DFT results

compound; method; result
Ni3Si on SiGe(110); r²SCAN; interface energy 0.958 J/m²
Ti/AlGaSb2(001) stack; r²SCAN; interface energy -0.0281 J/m²
Lu on SiGe(110); r²SCAN; interface energy -2.49 J/m²
IrO2 on Si(111); r²SCAN; interface energy -5.72 J/m²
TiSi/GaAs(110) stack; r²SCAN; interface energy 1.16 J/m²
MoSi2/AlAs(110) stack; r²SCAN; interface energy 1.93 J/m²
Rh2Ge on Si(111); r²SCAN; interface energy -0.705 J/m²
Pt/Si(001) stack; r²SCAN; interface energy -4.23 J/m²
Zn on Ga2AsP(110); r²SCAN; interface energy 0.761 J/m²
CoSi2 on Si(110), with segregated S; r²SCAN; interface energy 1.01 J/m²
Tm/BAs(001) stack; r²SCAN; interface energy -1.34 J/m²
Os/ZnSe(110) stack; r²SCAN; interface energy 2.45 J/m²
V on CdS(0001); r²SCAN; interface energy -0.540 J/m²
Ta/GaAs(110) stack; r²SCAN; interface energy 0.0848 J/m²
Zn/GaAs(110) stack; r²SCAN; interface energy 0.692 J/m²
Pt3Si/SiGe(001) stack; r²SCAN; interface energy -0.121 J/m²
HfGe/Si(001) stack; r²SCAN; interface energy 0.878 J/m²
Ta/CdTe(110) stack; r²SCAN; interface energy 0.947 J/m²
LaSi2/SiGe(110) stack; r²SCAN; interface energy 0.869 J/m²
Ni2Si/AlGaAs2(110) stack; r²SCAN; interface energy 1.52 J/m²
Sc3Si5 on AlGaAs2(110); r²SCAN; interface energy 0.172 J/m²
Rh on Si(001); r²SCAN; interface energy -3.94 J/m²
Sr/InGaAs2(110) stack; r²SCAN; interface energy -2.39 J/m²
interface between silver and ruthenium; r²SCAN; "interface energy 1.35 J/m²; work of separation 2.40 J/m²"